Computed values

When a near-interface carbon interstitial in SiO2/4H-SiC(1-100) (d = 1.2 Å into a-SiO2 (interface 2), coordination 1 C + 3 Si for charge +2 and 4 Si for charge -2) is calculated with HSE06 (remark: one site in one model; includes a wider rearrangement of the stack; the defect moves or rebonds away from this site; not converged with the cell's size; this method missed its lab check), the vertical (0 → -1) level relative to the valence band maximum of 4H-SiC is 2.83 eV, the E_relax after vertical transition (0 → -1) is 1.06 eV, the vertical (-1 → 0) level relative to the valence band maximum of 4H-SiC is 1.24 eV, the E_relax after vertical transition (-1 → 0) is 0.52 eV and the ΔQ between the relaxed geometries of charge states 0 and -1 is 2.2 amu^½ Å.